compound & symmetry & system & theory & result \\
\hline
SrBaS₂O₈ & R3̄, #148 & under an applied pressure of 15 GPa & r²SCAN+D3(BJ)+SOC & calculated smallest direct gap 7.592 eV \\
Al₃Ga₂P₃N₂ & R3m, #160 & - & SevenNet-l3i5 (machine-learned potential) & formation energy -0.5 eV per atom \\
W₂InLuO₈ & P3̄m1, #164 & in the unit cell of ScInW₂O₈ & DFT-PBEsol & calculated smallest direct gap 3.290 eV \\
CdRbP & P6₃/mmc, #194 & - & PET-OMat-S (machine-learned potential) & volume 31 Å³ per atom \\